a-In-Ga-O (cation ratio In:Ga = 3:1), O atom (neighbours In at 2.08 Å (which has 5 O), In at 2.12 Å (5 O), In at 2.12 Å (5 O); 2.68 Å from the defect) at an O vacancy (charge +2; the missing O was bonded to 3 In; nearest metals In at 2.4 Å, In at 2.6 Å, In at 2.8 Å, In at 2.8 Å and Ga at 2.9 Å) by LAK with a full core hole on r²SCAN geometries (remark: such values missed their lab check; a learned potential made the glass) → O K-edge NEXAFS onset shift referenced to the same atom without the defect -0.44 eV, O K-edge XAS centroid shift vs. the same atom in the defect-free structure -0.20 eV
a-In-Ga-O (cation ratio In:Ga = 1:1), O atom (neighbours Ga at 1.85 Å (which has 4 O), In at 2.15 Å (5 O), In at 2.22 Å (6 O), In at 2.23 Å (5 O); 1.47 Å from the defect) at an O vacancy (charge +2; the missing O was bonded to 3 In and 1 Ga; nearest metals In at 2.0 Å, In at 2.1 Å, Ga at 2.3 Å, In at 2.5 Å and Ga at 3.3 Å) by r²SCAN with half a core hole (remark: such values missed their lab check; a learned potential made the glass) → O K-edge NEXAFS onset shift referenced to the same atom without the defect 0.02 eV, O K-edge XAS centroid shift vs. the same atom in the defect-free structure 0.22 eV
amorphous InGaZnO_x (In/Ga/Zn molar ratio 1/2/1), O atom (of a hydroxyl; neighbours Ga at 1.93 Å (which has 5 O), Ga at 1.93 Å (4 O); H at 0.970 Å; 0.97 Å from the defect) at interstitial H (charge +1; as a hydroxyl; nearest metals Ga at 2.5 Å, Ga at 2.5 Å, Zn at 2.9 Å, In at 3.0 Å and In at 4.0 Å) by LAK with a full core hole on r²SCAN geometries (remark: such values missed their lab check; a learned potential made the glass; includes a lasting rearrangement of the glass) → O K-edge NEXAFS onset shift referenced to the same atom without the defect 1.64 eV, O K-edge XAS centroid shift vs. the same atom in the defect-free structure 0.84 eV
low-density a-InGaZnO4 model with ρ = 5.24 g·cm⁻³, O atom (neighbours Ga at 1.85 Å (which has 4 O), Ga at 1.93 Å (5 O), Zn at 2.12 Å (4 O), In at 2.25 Å (6 O); 3.6 Å from the defect) at an O vacancy (charge 0; the missing O was bonded to 2 In and 1 Ga; nearest metals In at 1.7 Å, In at 1.8 Å, Ga at 2.2 Å, Ga at 2.9 Å and In at 3.4 Å) by LAK with a full core hole on r²SCAN geometries (remark: such values missed their lab check; a learned potential made the glass) → O K-edge NEXAFS onset shift referenced to the same atom without the defect -0.25 eV, O K-edge XAS centroid shift vs. the same atom in the defect-free structure 0.37 eV
a-Ga-Zn-O (cation ratio Ga:Zn = 1:1), O atom (neighbours Ga at 1.82 Å (which has 4 O), Ga at 1.90 Å (3 O), Zn at 1.96 Å (4 O); 3.5 Å from the defect) at an O vacancy (charge 0; the missing O was bonded to 3 Ga; nearest metals Ga at 1.5 Å, Ga at 1.9 Å, Ga at 2.1 Å, Zn at 3.2 Å and Zn at 3.6 Å) by LAK with a full core hole on r²SCAN geometries (remark: such values missed their lab check; a learned potential made the glass; includes a lasting rearrangement of the glass) → O K-edge NEXAFS onset shift referenced to the same atom without the defect -0.41 eV, O K-edge XAS centroid shift vs. the same atom in the defect-free structure 0.00 eV
a-In-Zn-O (cation ratio In:Zn = 1:3), O atom (neighbours Zn at 1.95 Å (which has 4 O), Zn at 2.12 Å (4 O), In at 2.19 Å (5 O), In at 2.35 Å (6 O); 2.2 Å from the defect) at an O vacancy (charge +2; the missing O was bonded to 1 In and 4 Zn; nearest metals Zn at 2.0 Å, Zn at 2.1 Å, Zn at 2.3 Å, In at 2.4 Å and Zn at 3.0 Å) by r²SCAN with a full core hole (remark: such values missed their lab check; a learned potential made the glass; includes a lasting rearrangement of the glass) → O K-edge NEXAFS onset shift referenced to the same atom without the defect 0.11 eV, O K-edge XAS centroid shift vs. the same atom in the defect-free structure 0.01 eV
amorphous Ga-Zn oxide (Ga:Zn = 1:5), O atom (neighbours Zn at 1.98 Å (which has 4 O), Zn at 2.02 Å (4 O), Zn at 2.10 Å (3 O), Zn at 2.16 Å (4 O), Zn at 2.30 Å (4 O); 2.86 Å from the defect) at an O vacancy (charge 0; the missing O was bonded to 4 Zn; nearest metals Zn at 1.5 Å, Zn at 1.5 Å, Zn at 1.9 Å, Zn at 2.4 Å and Zn at 3.4 Å) by r²SCAN with a full core hole (remark: such values missed their lab check; a learned potential made the glass) → O K-edge NEXAFS onset shift referenced to the same atom without the defect -0.59 eV, O K-edge XAS centroid shift vs. the same atom in the defect-free structure -0.04 eV
a-In-Ga-O (cation ratio In:Ga = 1:2), O atom (neighbours Ga at 1.80 Å (which has 4 O), Ga at 1.87 Å (5 O), In at 2.19 Å (6 O); 2.49 Å from the defect) at an O vacancy (charge +2; the missing O was bonded to 2 In and 2 Ga; nearest metals In at 2.1 Å, Ga at 2.4 Å, Ga at 2.5 Å, In at 2.5 Å and Ga at 3.6 Å) by r²SCAN with a full core hole (remark: such values missed their lab check; a learned potential made the glass) → O K-edge NEXAFS onset shift referenced to the same atom without the defect -0.28 eV, O K-edge XAS centroid shift vs. the same atom in the defect-free structure -0.34 eV
amorphous InGaZnO_x (In/Ga/Zn molar ratio 10/1/1), O atom (neighbours Ga at 1.88 Å (which has 5 O), Zn at 1.93 Å (4 O), In at 2.13 Å (5 O); 1.88 Å from the defect) at an O vacancy (charge +2; the missing O was bonded to 2 In and 1 Zn; nearest metals Zn at 2.2 Å, In at 2.3 Å, In at 2.9 Å, Ga at 3.0 Å and In at 3.6 Å) by r²SCAN with half a core hole (remark: such values missed their lab check; a learned potential made the glass) → O K-edge NEXAFS onset shift referenced to the same atom without the defect 0.10 eV, O K-edge XAS centroid shift vs. the same atom in the defect-free structure 0.30 eV
a-In-Zn-O (cation ratio In:Zn = 1:5), O atom (of a hydroxyl; neighbours Zn at 2.04 Å (which has 4 O), Zn at 2.13 Å (4 O), Zn at 2.17 Å (5 O); H at 0.975 Å; 0.97 Å from the defect) at interstitial H (charge +1; as a hydroxyl; nearest metals Zn at 2.4 Å, Zn at 2.4 Å, Zn at 2.5 Å, Zn at 2.8 Å and Zn at 2.8 Å) by LAK with a full core hole on r²SCAN geometries (remark: such values missed their lab check; a learned potential made the glass) → O K-edge NEXAFS onset shift referenced to the same atom without the defect 2.00 eV, O K-edge XAS centroid shift vs. the same atom in the defect-free structure 0.63 eV
amorphous InGaZnO_x (In/Ga/Zn molar ratio 1/4/1), O atom (neighbours Ga at 1.87 Å (which has 4 O), Zn at 1.93 Å (4 O), In at 2.23 Å (6 O); 1.43 Å from the defect) at an O vacancy (charge +2; the missing O was bonded to 2 Ga and 1 Zn; nearest metals Zn at 2.0 Å, Ga at 2.3 Å, Ga at 2.6 Å, In at 3.0 Å and Ga at 3.7 Å) by r²SCAN with a full core hole (remark: such values missed their lab check; a learned potential made the glass; includes a lasting rearrangement of the glass) → O K-edge NEXAFS onset shift referenced to the same atom without the defect 0.31 eV, O K-edge XAS centroid shift vs. the same atom in the defect-free structure -0.67 eV
amorphous InGaZnO_x (In/Ga/Zn molar ratio 2/3/1), O atom (of a hydroxyl; neighbours Ga at 1.89 Å (which has 5 O), In at 2.10 Å (6 O), Zn at 2.27 Å (5 O); H at 0.990 Å; 0.99 Å from the defect) at interstitial H (charge +1; as a hydroxyl; nearest metals Ga at 2.4 Å, Ga at 2.5 Å, Ga at 2.6 Å, In at 2.8 Å and Zn at 2.8 Å) by r²SCAN with half a core hole (remark: such values missed their lab check; a learned potential made the glass) → O K-edge NEXAFS onset shift referenced to the same atom without the defect 1.47 eV, O K-edge XAS centroid shift vs. the same atom in the defect-free structure 1.35 eV
a-In-Zn-O (cation ratio In:Zn = 2:1), O atom (neighbours Zn at 1.98 Å (which has 3 O), Zn at 2.09 Å (5 O), In at 2.20 Å (6 O), In at 2.23 Å (5 O); 2.45 Å from the defect) at an O vacancy (charge 0; the missing O was bonded to 3 In and 1 Zn; nearest metals In at 1.7 Å, Zn at 1.8 Å, In at 2.2 Å, In at 3.0 Å and In at 3.3 Å) by r²SCAN with a full core hole (remark: such values missed their lab check; a learned potential made the glass; it may ionize in a larger cell) → O K-edge NEXAFS onset shift referenced to the same atom without the defect -0.31 eV, O K-edge XAS centroid shift vs. the same atom in the defect-free structure -0.43 eV
amorphous InGaZnO_x (In/Ga/Zn molar ratio 4/1/1), O atom (neighbours Ga at 1.82 Å (which has 4 O), In at 2.10 Å (4 O), In at 2.14 Å (5 O); 2.39 Å from the defect) at an O vacancy (charge 0; the missing O was bonded to 2 In and 1 Ga; nearest metals Ga at 1.6 Å, In at 1.8 Å, In at 2.5 Å, In at 3.3 Å and In at 3.5 Å) by LAK with a full core hole on r²SCAN geometries (remark: such values missed their lab check; a learned potential made the glass) → O K-edge NEXAFS onset shift referenced to the same atom without the defect -0.26 eV, O K-edge XAS centroid shift vs. the same atom in the defect-free structure -0.24 eV
amorphous In-Zn oxide (In:Zn = 5:1), O atom (neighbours In at 2.14 Å (which has 6 O), In at 2.21 Å (5 O), In at 2.27 Å (5 O), In at 2.36 Å (5 O); 1.92 Å from the defect) at an O vacancy (charge +2; the missing O was bonded to 2 In and 1 Zn; nearest metals In at 1.9 Å, Zn at 2.0 Å, In at 2.2 Å, In at 3.0 Å and In at 3.2 Å) by r²SCAN with a full core hole (remark: such values missed their lab check; a learned potential made the glass; the structure isn't a minimum in HSE06) → O K-edge NEXAFS onset shift referenced to the same atom without the defect 0.11 eV, O K-edge XAS centroid shift vs. the same atom in the defect-free structure -0.56 eV
a-Ga-Zn-O (cation ratio Ga:Zn = 5:1), O atom (neighbours Ga at 1.85 Å (which has 5 O), Ga at 1.87 Å (4 O), Ga at 2.02 Å (5 O); 1.45 Å from the defect) at an O vacancy (charge +2; the missing O was bonded to 3 Ga; nearest metals Ga at 1.8 Å, Ga at 2.0 Å, Ga at 2.4 Å, Ga at 3.2 Å and Ga at 3.2 Å) by r²SCAN with half a core hole (remark: such values missed their lab check; a learned potential made the glass) → O K-edge NEXAFS onset shift referenced to the same atom without the defect -0.09 eV, O K-edge XAS centroid shift vs. the same atom in the defect-free structure 0.07 eV
amorphous In-Zn oxide (In:Zn = 1:1), O atom (neighbours Zn at 2.10 Å (which has 4 O), In at 2.19 Å (5 O), Zn at 2.21 Å (5 O), In at 2.30 Å (6 O); 2.35 Å from the defect) at an O vacancy (charge +2; the missing O was bonded to 2 In and 2 Zn; nearest metals Zn at 2.1 Å, In at 2.3 Å, Zn at 2.5 Å, In at 3.0 Å and In at 3.6 Å) by r²SCAN with a full core hole (remark: such values missed their lab check; a learned potential made the glass; includes a lasting rearrangement of the glass) → O K-edge NEXAFS onset shift referenced to the same atom without the defect -0.14 eV, O K-edge XAS centroid shift vs. the same atom in the defect-free structure -0.42 eV
a-Ga-Zn-O (cation ratio Ga:Zn = 2:1), O atom (neighbours Ga at 1.84 Å (which has 4 O), Ga at 1.87 Å (4 O), Zn at 2.06 Å (2 O); 3.32 Å from the defect) at an O vacancy (charge 0; the missing O was bonded to 2 Ga and 2 Zn; nearest metals Zn at 1.6 Å, Zn at 1.6 Å, Ga at 1.9 Å, Ga at 2.5 Å and Ga at 3.5 Å) by LAK with a full core hole on r²SCAN geometries (remark: such values missed their lab check; a learned potential made the glass) → O K-edge NEXAFS onset shift referenced to the same atom without the defect -0.46 eV, O K-edge XAS centroid shift vs. the same atom in the defect-free structure -0.06 eV
amorphous In-Ga oxide (In:Ga = 2:1), O atom (neighbours Ga at 1.80 Å (which has 4 O), Ga at 1.85 Å (4 O), In at 2.24 Å (6 O); 1.92 Å from the defect) at an O vacancy (charge +2; the missing O was bonded to 3 Ga; nearest metals Ga at 2.2 Å, Ga at 2.5 Å, Ga at 2.6 Å, Ga at 2.8 Å and Ga at 3.1 Å) by r²SCAN with a full core hole (remark: such values missed their lab check; a learned potential made the glass; the structure isn't a minimum in HSE06) → O K-edge NEXAFS onset shift referenced to the same atom without the defect 0.80 eV, O K-edge XAS centroid shift vs. the same atom in the defect-free structure 0.27 eV
amorphous In-Ga oxide (In:Ga = 1:5), O atom (neighbours Ga at 1.89 Å (which has 4 O), Ga at 1.95 Å (5 O), Ga at 2.13 Å (5 O), In at 2.64 Å (6 O); 1.8 Å from the defect) at an O vacancy (charge +2; the missing O was bonded to 3 Ga; nearest metals Ga at 1.9 Å, Ga at 1.9 Å, Ga at 2.0 Å, Ga at 3.5 Å and Ga at 3.6 Å) by LAK with a full core hole on r²SCAN geometries (remark: such values missed their lab check; a learned potential made the glass) → O K-edge NEXAFS onset shift referenced to the same atom without the defect 0.03 eV, O K-edge XAS centroid shift vs. the same atom in the defect-free structure -0.48 eV
amorphous InGaZnO_x (In/Ga/Zn molar ratio 1/3/2), O atom (of a hydroxyl; neighbours Ga at 1.88 Å (which has 5 O), In at 2.59 Å (6 O); H at 0.968 Å; 0.97 Å from the defect) at interstitial H (charge +1; as a hydroxyl; nearest metals Ga at 2.4 Å, Zn at 2.6 Å, In at 3.0 Å, Ga at 3.1 Å and Zn at 3.3 Å) by LAK with a full core hole on r²SCAN geometries (remark: such values missed their lab check; a learned potential made the glass) → O K-edge NEXAFS onset shift referenced to the same atom without the defect 1.25 eV, O K-edge XAS centroid shift vs. the same atom in the defect-free structure 0.66 eV
amorphous InGaZnO_x (In/Ga/Zn molar ratio 3/1/1), O atom (neighbours In at 2.04 Å (which has 4 O), In at 2.12 Å (5 O), In at 2.15 Å (5 O); 2.58 Å from the defect) at an O vacancy (charge +2; the missing O was bonded to 3 In; nearest metals In at 2.4 Å, In at 2.5 Å, In at 3.0 Å, Zn at 3.1 Å and In at 3.2 Å) by r²SCAN with half a core hole (remark: such values missed their lab check; a learned potential made the glass) → O K-edge NEXAFS onset shift referenced to the same atom without the defect 0.20 eV, O K-edge XAS centroid shift vs. the same atom in the defect-free structure -0.08 eV
amorphous InGaZnO_x (In/Ga/Zn molar ratio 2/1/1), O atom (of a hydroxyl; neighbours Zn at 2.00 Å (which has 4 O), In at 2.26 Å (5 O), In at 2.40 Å (5 O); H at 0.983 Å; 0.98 Å from the defect) at interstitial H (charge +1; as a hydroxyl; nearest metals Zn at 2.6 Å, In at 2.7 Å, In at 3.0 Å, In at 3.0 Å and In at 3.0 Å) by LAK with a full core hole on r²SCAN geometries (remark: such values missed their lab check; a learned potential made the glass; includes a lasting rearrangement of the glass) → O K-edge NEXAFS onset shift referenced to the same atom without the defect 1.88 eV, O K-edge XAS centroid shift vs. the same atom in the defect-free structure 1.18 eV
amorphous InGaZnO_x (In/Ga/Zn molar ratio 3/2/1), hydroxyl's O at interstitial H (charge +1) by r²SCAN with half a core hole (remark: such values missed their lab check; a learned potential made the glass; some sites include a lasting rearrangement of the glass) → chemical shift of the O K-edge NEXAFS onset from the same atom's defect-free value, mean across the 8 sites with 2 In and 1 Ga in the first coordination shell 2.15 eV, chemical shift of the O K-edge NEXAFS onset from the same atom's defect-free value, mean across the 4 sites with 2 In and 1 Zn in the first coordination shell 1.88 eV, chemical shift of the O K-edge NEXAFS onset from the same atom's defect-free value, mean across the 5 sites with 1 In and 1 Ga in the first coordination shell 1.91 eV, shift in the centre of gravity of the O K-edge absorption with respect to the same atom in the absence of the defect, mean across 32 sites 1.37 eV, O K-edge absorption centroid shift relative to the same atom without the defect, minimum over 32 sites 0.80 eV, O K-edge XANES centroid shift vs. the same atom without the defect (max of 32 sites) 1.94 eV